Computed values

## IrAl [Pm-3m], free-standing 1.06 nm thick (110) film, 5 atomic layers, with 7.9 N atoms/nm² adsorbed in an ordered layer on the top face
r2SCAN results
remark: the adsorbed layer is unstable against desorbing as molecules
height of N above the film's highest atom: 0.73 Å
shortest distance from adsorbed N to Al: 1.83 Å
shortest distance from adsorbed N to Ir: 1.97 Å

## InGaZnO4 (amorphous, low density, 4.75 g/cm³), In atom (with a share of the trapped electrons; neighbours O at 2.02, 2.20 and 2.24 Å; nearest metal In at 2.77 Å; 2.14 Å from the defect) at an O vacancy holding one H (charge -1; as H on metal; the missing O was bonded to 2 In and 1 Zn; nearest metals In at 2.1 Å, In at 2.1 Å, Zn at 2.2 Å, Zn at 2.7 Å and Zn at 3.6 Å)
LAK on r²SCAN geometries results
remark: such values missed their lab check, which had only other elements; a learned potential made the glass; metals trap two of the electrons, and in HSE06 such forms are almost never as stable as charge +1
quadrupole coupling C_Q of ¹¹⁵In: -418 MHz
field-gradient asymmetry η: 0.67